DFT results

Compound, Space group, System, Theory, Computed E_g [eV], experiment
C22H8S6, P-1, -, GW (G0W0 from PBE), 2.0, -
Cs2CuIrBr6, Fm-3m, -, DFT-HSE06, 1.4, -
CaIrO3-type Ga2O3, Cmcm, -, DFT-PBEsol, 1.4, "Ga2O3 (monoclinic, C2/m): band gap = 4.9 eV"
Au8InSn2, C2/m, -, HISS, 0.0, -
Fe3B, I-42m, +3% biaxial strain in the (001) plane, HISS, 0.0, -
AlInMgO6Si, R3, -, DFT-r2SCAN, 4.3, -
Ni5V, F-43m, in the TaNi5 lattice, DFT-HSE06, 0.0, -
Pb2NbTaO6, P4/mmm, at 8 GPa, DFT-PBEsol, 0.0, -